First-principles data

- In2STe2 [Imm2]: PET-OMat-S (machine-learned potential) enthalpy of formation -0.39 eV per atom
- HfO2 [Pmn21]: DFT-PBEsol a 3.406 Å, length of lattice vector b 5.134 Å, lattice parameter c 3.790 Å, density ρ 10.55 g/cc, mean distance to the closest neighbouring atom 2.073 Å [experiment: HfO2 (tetragonal, P42/nmc): density = 10 g/cm³ (high-temperature form)]
- TiRhCu2 [I4/mmm]: DFT (LDA) enthalpy of formation -0.40 eV per atom
- Ti8CN [Fm-3m]: DFT-PBEsol lowest Γ-point phonon frequency excluding acoustic modes (imaginary reported as negative) 87.90 cm^-1
- CrFeF6 [R-3]: LAK (remark: not the ground state; doubtful: it includes the strain energy of another functional's geometry) enthalpy of formation -3.01 eV per atom
- TaAl2Cu [P4/mmm]: SCAN calculated band-gap energy 0.00 eV
- Hf2VAu [P4/mmm]: PET-OMat-S (machine-learned potential) enthalpy of formation -0.24 eV per atom
- Al2B4N3P3 [C222]: DFT-r2SCAN CBM effective mass 0.23 mₑ
- AgPO3 [C2/m]: r2SCAN-L CBM effective mass 0.43 mₑ
- SrAg4P2 [R-3m]: PET-MAD-S 1.6 (machine-learned potential) enthalpy of formation -0.35 eV per atom
- Li2InAlSeS3 [P1], under biaxial strain of +1.6% in the (001) plane: DFT-HSE06 (remark: without LO-TO splitting) maximum zone-center phonon frequency (no LO-TO splitting) 432 cm^-1
- NaLiCa2AsP [Pm], 2:2 superlattice: r2SCAN+D3(BJ) ⟨ε_∞⟩ 5.644, orientationally averaged refractive index in the long-wavelength limit 2.376
- AuPd2In [P4/mmm]: DFT-r2SCAN mean atomic volume 16.7 Å3/atom
- CaMgAu2Sn [I-4m2]: DFT-HSE06 (remark: without LO-TO splitting) maximum zone-center phonon frequency (no LO-TO splitting) 237 cm^-1
- Ta2Mo [C2/m]: DFT-PBEsol (remark: doubtful: it relaxed to a cell whose proportions differ from the given one's by over 8%) calculated band-gap energy 0.00 eV
- MnFe2Ga3 [Cmmm]: DFT-PBEsol enthalpy of formation -0.11 eV per atom